Computed values

PET-OMat-S (machine-learned potential) run on tetragonal SrPt2Cd4 intermetallic in P4_2/mnm, palladium atom occupying a platinum lattice site (PdPt), 1 in every 8 substituted finished: substitution energy = 0.10 eV
PBEsol+D3(BJ) run on orthorhombic Bi3InSe6 (bismuth indium selenide) in Cmc2_1, (1 1 0)-oriented surface, t_film = 8.9 Å (remark: doubtful: it includes the strain energy of another functional's geometry) finished: γ_surf = 0.60 J/m2
DFT-HSE06 run on tetragonal Y2InSn2 intermetallic in P4/mbm, (1 0 0)-oriented surface, t_film = 15.4 Å finished: theoretical band gap = 0.00 eV
optB88-vdW run on tetragonal AuCuIn2Te4 (gold copper indium telluride) in I-4 finished: elastic modulus C33 = 54.92 GPa, elastic modulus C44 = 20.01 GPa, Hill-averaged Poisson ratio = 0.346
DFT-HSE06 run on hexagonal Zr2N2Te in P6_3/mmc, bismuth atom occupying a tellurium lattice site (BiTe), 1 in every 6 substituted finished: average DOS within approximately ±0.4 eV of the Fermi level = 0.108 states/eV per atom
SevenNet-l3i5+D3(BJ) (machine-learned potential) run on scheelite LiYF4(0 0 1), t_film = 10.7 Å finished: γ_surf = 0.83 J/m2
DFT (LDA) run on tetragonal Sr4CaTe5 (strontium calcium telluride) in I4/mmm, (1 1 0)-oriented surface, t_film = 9.8 Å finished: ionization potential = 4.56 eV
DFT-HSE06 run on tetragonal BaHo2PdO5 (barium holmium palladium oxide) in P4/mbm finished: theoretical band gap = 4.05 eV